Simulation summary

Q: What does r²SCAN give for ScNiC2 (Amm2)?
A: The ΔHf is -0.39 eV per atom.